Computed values

At the DFT-PBE level, CsCl-type HgMn (Pm-3m) shows a density of states within about 0.4 eV of the Fermi energy of 0.596 states/eV per atom and a highest spin magnetic moment among all atomic sites of 3.671 Bohr magnetons. Measurements on it find an ordered moment of 3.9 μB (for Mn, neutron diffraction).
According to DFT-PBE, spinel CdIn2O4 (#227) (at the lattice parameters of ZnIn2O4) has a ν_H of 0.414, a v_L (polycrystal) of 5.705 km/s, a polycrystalline shear wave velocity of 2.184 km/s and a θ_D from the mean sound velocity of 311.7 K.